DFT results

rock salt Ga0.75Sc0.25N with La on 8.33% of the cation sites, stress-free, one quasi-random Ga32Sc12La4N48 cell; HSE06 on r2SCAN+rVV10 geometries (remark: not checked against measurements); valence-band maximum relative to that of the wurtzite phase, aligned at the anions 0.31 eV; CBM relative to wurtzite CBM (aligned at the anions) -0.04 eV
Ge-substituted Al₀.₆₇Sc₀.₃₃N in the rocksalt structure (cation-site occupancy: 12.5% Ge, 4.17% compensating vacancies), relaxed lattice parameters and positions (zero stress), one Al₂₄Sc₁₆Ge₆N₄₈ SQS, no configurational averaging; HSE06 on r2SCAN+rVV10 geometries (remark: not checked against measurements); valence-band maximum relative to that of the wurtzite phase, aligned at the anions 0.01 eV; CBM relative to wurtzite CBM (aligned at the anions) -0.80 eV
Al₀.₆₇Sc₀.₃₃N in the zinc blende structure with beryllium occupying 6.25% of the cation sites and compensating vacancies at 2.08% of the nitrogen sites, relaxed lattice parameters and positions (zero stress), one Al₂₉Sc₁₆Be₃N₄₇ SQS, no configurational averaging; HSE06 on r2SCAN+rVV10 geometries (remark: not checked against measurements); valence-band maximum relative to that of the wurtzite phase, aligned at the anions -0.07 eV; CBM relative to wurtzite CBM (aligned at the anions) -0.86 eV